Computed values

Compound  Symmetry  System  Theory  Remark  Defect formation energy [eV]
SnPbAg₂Cl₆  R3  neutral point defect V(Ag) (site 1 of 2), 30-atom supercell, referenced to the pure elements  hybrid DFT (HSE06)  -  1.1
Al₈P₂As₃Sb₃  Cm  neutral point defect V(As) (site 2 of 3), 32-atom supercell, referenced to the pure elements  DFT (r2SCAN)  -  4.3
NbTa₆  R3̄  neutral point defect Ta(Nb), supercell size: 35 atoms, chemical potential limit: Ta-rich  hybrid DFT (HSE06)  doubtful: it includes the strain energy of another functional's geometry  0.0
Sr3Cu4As4  P-3m1  neutral As vacancy (3-fold site), 33-atom cell, from the pure elements  DFT (r2SCAN)  -  3.9
SnPbSTe  P1̄  neutral point defect V(Te) (next to 2 Pb and 4 Sn), 32-atom supercell, referenced to the pure elements  DFT-PBEsol  doubtful  1.9
Rb₂TeO₄  I4/mmm  neutral point defect Arᵢ, 35-atom supercell, referenced to the pure elements  MS-B86bl  doubtful: it includes the strain energy of another functional's geometry  4.1
AlCuTi  Amm2  neutral point defect Cu(Ti) (next to 5 Al, 7 Cu and 4 Ti), 36-atom supercell, referenced to the pure elements  r2SCAN+D3(BJ)-ATM  -  1.3
AlGa₃P₄  P3m1  neutral point defect V(Ga) (site 6 of 6), 48-atom supercell, referenced to the pure elements  DFT (r2SCAN)  -  4.9
ZnCd₇S₇Te  R3m  neutral point defect Sᵢ, 48-atom supercell, referenced to the pure elements  DFT-PBEsol  doubtful: the cell, or its vacuum, may be too small for this result  0.7
SnCu₅  F4̄3m  neutral point defect V(Cu) (6-fold site), supercell size: 24 atoms, chemical potential limit: Cu-rich  DFT (LDA)  doubtful: it includes the strain energy of another functional's geometry  1.0
AlMn₂Ti  P4/mmm  neutral point defect V(Al), 32-atom supercell, referenced to the pure elements  DFT (r2SCAN)  doubtful  3.4
Sb₃Te₂  R3̄m  neutral point defect V(Sb) (6-fold site), supercell size: 65 atoms, chemical potential limit: Te-rich  SOGGA  doubtful: it includes the strain energy of another functional's geometry  2.2